SevenNet-0 (machine-learned potential) gives neutral V_La in LaLuAl2O6 [Imm2] (40-site supercell, all Δμ = 0 relative to the elemental phases) a defect formation energy of 11.90 eV.
DFT-HSE06 gives neutral V_Sc in LaScTl2Se4 [P2/m] (32-site supercell, all Δμ = 0 relative to the elemental phases) (remark: doubtful: it includes the strain energy of another functional's geometry) a defect formation energy of 6.94 eV.
r²SCAN+SOC gives a neutral W-on-Mo antisite in a sheet of WMoSe2Te2 (36-atom cell, from the pure elements) (remark: doubtful: it includes the strain energy of another functional's geometry) a defect formation energy of 0.64 eV.
DFT-PBEsol gives neutral V_Hf (site 6 of 7) in Hf7TaC6N2 [Cm] (48-site supercell, all Δμ = 0 relative to the elemental phases) a defect formation energy of 8.20 eV.
optB88-vdW predicts that a neutral Ta vacancy (next to 5 As, 3 P and 3 Ta) in Ta3MoAs4P4 [Cm] (36-atom cell, from the pure elements) (remark: doubtful: it includes the strain energy of another functional's geometry) has a defect formation energy of 4.06 eV.
r²SCAN+SOC gives neutral V_S (next to 1 Mo and 2 Zr) in a sheet of ZrWMoS6 (27-site supercell, all Δμ = 0 relative to the elemental phases) a defect formation energy of 2.56 eV.
TPSS predicts that a neutral Si vacancy (site 2 of 2) in SnSi2Ge3 [P63mc] (36-atom cell, from the pure elements) (remark: doubtful: it includes the strain energy of another functional's geometry) has a defect formation energy of 0.15 eV.
r²SCAN+SOC gives neutral H_i in ScZnIn2 [Cmcm] (32-site supercell, all Δμ = 0 relative to the elemental phases) (remark: doubtful: it includes the strain energy of another functional's geometry) a defect formation energy of 0.43 eV.
DFT-PBEsol predicts that a neutral Sn vacancy in Sn2Si5CGe6 [P1] (42-atom cell, from the pure elements) (remark: doubtful) has a defect formation energy of 2.79 eV.
DFT-r2SCAN gives neutral H_i in Ru (36-site supercell, all Δμ = 0 relative to the elemental phases) a defect formation energy of 0.34 eV.
r²SCAN+D4 gives a neutral Zn vacancy (site 3 of 5) in Mg2HgZn5S8 [P3m1] (64-atom cell, from the pure elements) (remark: doubtful: the cell isn't fully relaxed) a defect formation energy of 4.60 eV.
PET-OMat-S (machine-learned potential) predicts that neutral V_In in InAl5N6 [P3m1] (48-site supercell, all Δμ = 0 relative to the elemental phases) has a defect formation energy of 4.39 eV.
SCAN+rVV10 predicts that neutral V_Se (site 2 of 6) in ScSb3Se6 [P1] (30-site supercell, all Δμ = 0 relative to the elemental phases) (remark: doubtful: it includes the strain energy of another functional's geometry) has a defect formation energy of 2.03 eV.
DFT-HSE06 gives a neutral H interstitial in La3ScO [Pm-3m] (35-atom cell, from the pure elements) (remark: doubtful: it includes the strain energy of another functional's geometry) a defect formation energy of -0.71 eV.
DFT-PBEsol predicts that a neutral Pb-on-Sr antisite in SrPb2O2Cl2 [C2/m] (28-atom cell, from the pure elements) (remark: doubtful: it includes the strain energy of another functional's geometry) has a defect formation energy of 3.83 eV.
BEEF-vdW gives neutral V_P (site 2 of 2) in Ta5As2P3 [P-6m2] (30-site supercell, all Δμ = 0 relative to the elemental phases) (remark: doubtful: it includes the strain energy of another functional's geometry) a defect formation energy of 4.42 eV.
PET-OMat-S (machine-learned potential) predicts that neutral V_Bi in a sheet of BiRhBr6 (32-site supercell, all Δμ = 0 relative to the elemental phases) has a defect formation energy of 4.54 eV.
DFT-PBEsol predicts that neutral Pb_Se (site 2 of 2) in Pb4SSe3 [Imm2] (32-site supercell, all Δμ = 0 relative to the elemental phases) has a defect formation energy of 2.79 eV.
DFT-PBEsol gives neutral Sb_Cu (site 2 of 3) in Sr2Cu4AsSb3 [P-4m2] (30-site supercell, all Δμ = 0 relative to the elemental phases) a defect formation energy of 1.79 eV.
DFT-HSE06 predicts that neutral V_Se in Bi3Se3O [P63/m] (28-site supercell, all Δμ = 0 relative to the elemental phases) (remark: doubtful: it includes the strain energy of another functional's geometry) has a defect formation energy of 1.25 eV.
MS0 predicts that neutral Ga_As (site 3 of 4) in Ga6AlAs7 [Imm2] (28-site supercell, all Δμ = 0 relative to the elemental phases) (remark: doubtful: it includes the strain energy of another functional's geometry) has a defect formation energy of 2.26 eV.
N12 gives a neutral Bi-on-Ag antisite in Ag4InBi [F-43m] (24-atom cell, from the pure elements) a defect formation energy of 0.38 eV.
MACE-MPA-0 (machine-learned potential) gives neutral O_i in BaAg2Al2 [P4/nmm] (30-site supercell, all Δμ = 0 relative to the elemental phases) a defect formation energy of -4.03 eV.
DFT-r2SCAN gives neutral V_Ge (site 1 of 3) in Sn2Ge3SSe4 [Cm] (30-site supercell, all Δμ = 0 relative to the elemental phases) (remark: doubtful: it relaxed to a cell whose proportions differ from the given one's by over 8%) a defect formation energy of 0.20 eV.
DFT-r2SCAN predicts that neutral V_Mg (site 3 of 3) in SrMg6Sn2 [P4/mmm] (36-site supercell, all Δμ = 0 relative to the elemental phases) has a defect formation energy of 0.90 eV.
DFT-HSE06 gives neutral Sn_Au (site 5 of 5) in Au5GaSn4 [P1] (30-site supercell, all Δμ = 0 relative to the elemental phases) (remark: doubtful: it includes the strain energy of another functional's geometry) a defect formation energy of 0.60 eV.
r²SCAN+SOC predicts that neutral V_Hf in Hf2Zr2Al3 [Cmmm] (28-site supercell, all Δμ = 0 relative to the elemental phases) (remark: doubtful: it includes the strain energy of another functional's geometry) has a defect formation energy of 2.54 eV.
DFT-PBEsol predicts that neutral Sb_i in InGa6Sb7 [P1] (28-site supercell, all Δμ = 0 relative to the elemental phases) (remark: doubtful) has a defect formation energy of 2.65 eV.
DFT-r2SCAN gives neutral V_Pd (site 4 of 6) in Pd9GaSn2 [I4mm] (24-site supercell, all Δμ = 0 relative to the elemental phases) a defect formation energy of 0.94 eV.
r²SCAN+D3(BJ)-ATM predicts that neutral V_Sc in MgSc2Al9 [P4/mmm] (48-site supercell, all Δμ = 0 relative to the elemental phases) has a defect formation energy of 2.47 eV.
DFT-r2SCAN predicts that neutral Au_Se in AuTeSe [P2/c] (24-site supercell, all Δμ = 0 relative to the elemental phases) has a defect formation energy of 0.72 eV.
DFT-HSE06 gives neutral V_As in Ta4InC2As [P-6m2] (32-site supercell, all Δμ = 0 relative to the elemental phases) (remark: doubtful: it includes the strain energy of another functional's geometry) a defect formation energy of 2.29 eV.